When the gas-phase reaction Zr(SiH3)Cl3 → ZrCl3 + SiH3 is calculated with a collision-limit estimate on ωB97M(2)//PBE0-D3(BJ) (remark: not checked against measurements), the log10 of an upper bound on the high-pressure rate constant in s⁻¹ (200 °C) is -7.1, the log10 of an upper bound on the high-pressure rate constant in s⁻¹ (300 °C) is -2.7 and the log10 of an upper bound on the high-pressure rate constant in s⁻¹ (400 °C) is 0.3.
When the reaction O-H* + Ru(dmbd)(CO)3 → O-Ru(CO)3(dmbd·H)* (Ru(dmbd)(CO)3 = tricarbonyl(2,3-dimethylbutadiene)ruthenium) at a full inhibitor layer of (dimethylamino)trimethylsilane (bound by SiMe3(NMe2) + H* → SiC3H9* + C2H7N; 2.8 per nm²), less one molecule per cell, on a-SiO$_{2}$ with a surface OH coverage of 4.1 per nm² (1.45 nm² cell, gas at 10 Pa) is calculated with transition-state theory on optB88-vdW//r²SCAN+rVV10 (remark: not checked against measurements; one patch of a glass that a learned potential made; the slab has a lower form; with estimated vibrations), the Arrhenius activation energy of the reaction from the adsorbed state (250 °C) is 2.12 eV, the log10 of the rate constant of the reaction from the adsorbed state in s⁻¹ (250 °C) is -9.3, the log10 of the reverse rate constant in s⁻¹ (250 °C) is 1.5 and the log10 of the forward rate per site in s⁻¹, ignoring the reverse reaction (250 °C) is -16.4.
When AlH2(acac) adsorbed on Ru(0001) (acac: acetylacetonate) is calculated with rev-vdW-DF2, the shortest bond from adsorbate Al to surface Ru is 2.46 Å, the shortest bond from adsorbate O to surface Ru is 2.31 Å, the shortest bond from adsorbate H to surface Ru is 1.69 Å, the longest C-C bond length within the adsorbate is 1.50 Å, the longest Al-O bond length within the adsorbate is 1.86 Å and the C-O bond length within the adsorbate is 1.30 Å.
We ran r2SCAN on an O atom (bonded to 3 In; 2.70 Å from the defect) at interstitial H (charge -1; as a hydroxyl; nearest metals Zn at 2.4 Å, Ga at 2.4 Å, Zn at 2.7 Å, In at 3.1 Å and In at 3.3 Å) in amorphous InGaZnO4 (remark: such values missed their lab check; a learned potential made the glass; metals trap two of the electrons, and in HSE06 such forms are almost never as stable as charge +1; includes a lasting rearrangement of the glass) and found that its quadrupole coupling C_Q of ¹⁷O is 4.48 MHz and its field-gradient asymmetry η is 0.16.